r2SCAN gives WCr6Pt [Pm-3, no. 200] a bulk modulus of 126 GPa. r2SCAN+rVV10 gives KNaV2N4 [P21/m, no. 11] a formation energy from the elements of -0.9 eV atom⁻¹. r2SCAN gives LiTi3O2N2 [C2/m, no. 12] a calculated density of 4.78 g cm⁻³, an energy above the convex hull of competing phases of 12 meV atom⁻¹, a cohesive energy Ec of 6.26 eV atom⁻¹ and a total density of states (TDOS) at EF of 0.31 per eV per atom. r2SCANh gives Mg3NiS4 [Pm-3m, no. 221] a V/N of 17 Å³/atom. r2SCAN+U predicts that AcFeTh2O6 [R-3m] has a magnetic moment of 0.0 μB/atom. r2SCAN+rVV10 predicts that CdAl3P3Se [P3m1, no. 156] has a formation energy from the elements of -0.7 eV atom⁻¹. r2SCAN gives zircon-type TbCrO4 (bands: r2scan) a bandwidth W of the frontier d states of 1.05 eV, a largest hopping integral in the frontier d bands of 0.085 eV, an electronic dimensionality from the connectivity of the dominant hopping integrals of 3 and a variation in orbital energy among the frontier d orbitals of 0.04 eV. r2SCAN+U predicts that Li2Ca3V2F12 [C2/m, no. 12] has a magnetic moment of 0.0 μB/atom. r2SCAN gives MoFeP [Pnma, no. 62] (NM calculation) a shear elastic modulus of 130 GPa and an E of 338 GPa. PBEsol gives murdochite-type Mg6MnO8 a bandwidth W of the frontier d states of 0.40 eV, a largest hopping integral in the frontier d bands of 0.038 eV and a variation in orbital energy among the frontier d orbitals of 0.00 eV. r2SCAN+rVV10 gives Li5CuSbAs [Pmma, no. 51] a formation energy from the elements of -0.6 eV atom⁻¹. PBE predicts that V4C2N [C2, no. 5] (compare: mixture) has a volume per atom (PBE) of 9.93 Å³/atom and a formation energy (DFT-PBE) of -0.713 eV atom⁻¹. r2SCAN+rVV10 predicts that Ra4Ba2Au3As3 [I4/mmm, no. 139] has a magnetic moment of 0.0 μB/atom. r2SCAN gives Ag2ZnZr2F14 [C2/m] a high-frequency dielectric constant ε∞ (r2SCAN) of 3.32. PBE predicts that AuBe5-type ZrNi5 [F-43m, no. 216] has a calculated density of 8.48 g cm⁻³, an energy above the convex hull of competing phases of -1 meV atom⁻¹, a cohesive energy Ec of 5.33 eV atom⁻¹ and a total density of states (TDOS) at EF of 1.16 per eV per atom. r2SCAN predicts that BaLaCuMnO6 [F-43m, no. 216] has a magnetic moment of 0.0 μB/atom. r2SCAN predicts that Ta4FeP [P4/mcc] has a calculated density of 14.37 g cm⁻³, an energy above the convex hull of competing phases of 99 meV atom⁻¹, a cohesive energy Ec of 7.02 eV atom⁻¹ and a total density of states (TDOS) at EF of 0.47 per eV per atom. In the lab, it shows a density of 14.45 g/cm³ (Nb4CoSi type, X-ray density, X-ray diffraction). r2SCAN gives RbAuS2 [P4/mbm, no. 127] a computed Eg^dir of 1.79 eV. PBE gives LiSr2AlO4 [P21/m, no. 11] a V/N of 13 Å³/atom. HSEsol gives MgAl2Se4 [R-3m, no. 166] a V/N of 24 Å³/atom. r2SCAN+rVV10 gives RbCaSb [P4/nmm, no. 129] a magnetic moment of 0.0 μB/atom. PBE gives Ti3V2Ir2Si [P-4m2] a magnetic moment of 0.5 μB/atom. r2SCAN gives SrFeO3 [C2/m, no. 12] a formation energy from the elements of -2.2 eV atom⁻¹. HSE06 predicts that La2I5Br [Pm] has a computed electronic band gap of 3.3 eV. PBE gives GdHO [Pnma, no. 62] a magnetic moment of 0.0 μB/atom. r2SCAN gives Ti2Ta3N6 [C2/m, no. 12] a magnetic moment of 0.0 μB/atom. r2SCAN gives CsLi3Hg2S4 [I-4m2, no. 119] a computed Eg^dir of 1.67 eV. r2SCAN gives CaLuAlO4 [P4/nmm, no. 129] a computed Eg^dir of 4.09 eV. r2SCAN+rVV10 predicts that NaAg2TaS4 [I-42m, no. 121] has a formation energy from the elements of -0.8 eV atom⁻¹. r2SCAN gives SrIrBe [P63/mmc, no. 194] a V/N of 20 Å³/atom. PBE predicts that CaBe2B2N4 [P4/m, no. 83] has a calculated density of 3.30 g cm⁻³ and a cohesive energy Ec of 5.68 eV atom⁻¹. PBE gives GaCr2Se4 [Fd-3m, no. 227] a calculated density of 5.27 g cm⁻³, an energy above the convex hull of competing phases of 24 meV atom⁻¹, a cohesive energy Ec of 3.57 eV atom⁻¹ and a total density of states (TDOS) at EF of 0.30 per eV per atom.